Computed values

[r2SCAN+rVV10] RP Sr₅Ti₄O₁₃, (001) film clamped to the lattice of SrVO3, space group Ccce (remark: not checked against measurements): calculated E_gap = 2.41 eV
[HSE06 on r2SCAN+rVV10 geometries] HfO₂ (polar orthorhombic Pca2₁) doped with Ca on 3.12% of the cation sublattice and charge-balanced by vacancies on 1.56% of O sites, (111) film with ε_xx = ε_yy = +1% in the film plane, one Hf₃₁CaO₆₃ SQS supercell, all polar units switched together via the tetragonal phase (remark: the tetragonal structure is no minimum here, so the path may pass by others): calculated E_gap (at the transition state) = 5.73 eV
[DD-PBE0 on r2SCAN+rVV10 geometries] rocksalt MgO, (001)-oriented film, in-plane lattice constants fixed to those of TiN, space group I4/mmm (remark: not checked against measurements; functionals give different space groups): calculated E_gap = 7.94 eV
[DFT-PBEsol] tetragonal (P42/nmc) ZrO2 with Ti on 12.5% of the cation sites, stress-free, one quasi-random Zr28Ti4O64 cell (remark: not checked against measurements): calculated E_gap (counting any defect levels) = 3.13 eV
[DFT-HSE06] Be-substituted m-phase HfO₂ (P21/c) with a Be cation fraction of 9.38% and a compensating O-vacancy fraction of 4.69%, zero pressure, one Hf₂₉Be₃O₆₁ SQS (remark: not checked against measurements): calculated E_gap (counting any defect levels) = 5.26 eV
[HSE06 on r2SCAN+rVV10 geometries] BaZrO₃ perovskite, (110) film at +2% biaxial strain, space group Ibam (remark: not checked against measurements): calculated E_gap = 4.52 eV
[HSE06 on r2SCAN+rVV10 geometries] ZrO₂ (polar orthorhombic Pca2₁) doped with Ga on 6.25% of the cation sublattice and charge-balanced by vacancies on 1.56% of O sites, stress-free, one SQS (Zr₃₀Ga₂O₆₃), homogeneous switching, polar layers become spacers and spacers become polar: calculated E_gap (at the transition state) = 5.16 eV
[HSE06 on r2SCAN+rVV10 geometries] RP Sr₄Ti₃O₁₀, (001)-oriented film under +0.5% biaxial strain, space group I4/mmm (remark: not checked against measurements): calculated E_gap = 3.39 eV
[HSE06 on r2SCAN+rVV10 geometries] B-substituted Al₀.₆₇Sc₀.₃₃N in the layered hexagonal phase, kept flat, with B at 16.7% cation-site occupancy, on a wurtzite-phase (0001) template at +1% epitaxial strain, single quasirandom Al₂₄Sc₁₆B₈N₄₈ supercell (remark: this method missed its lab check): calculated E_gap (counting any defect levels) = 2.76 eV
[HSE06 on r2SCAN+rVV10 geometries] ilmenite-type CaZrO3, stress-free, space group R-3 (remark: not checked against measurements; the ilmenite-type cell's phonons weren't tested): calculated E_gap = 6.61 eV
[DD-PBE0 on r2SCAN+rVV10 geometries] Nb-substituted SrHfO₃ perovskite (2 Nb replacing Hf, 1 Sr vacancy, 8-f.u. cell), most stable configuration found, fully relaxed cell, P1 symmetry (remark: not checked against measurements): calculated E_gap = 5.16 eV
[DFT-HSE06] polar orthorhombic (Pca21) ZrO2 with Sc on 6.25% of the cation sites, compensating vacancies on 1.56% of the O sites and uncompensated vacancies on 1.56% of the O sites, stress-free, one quasi-random Zr30Sc2O62 cell (remark: not checked against measurements): calculated E_gap (counting any defect levels) = 2.28 eV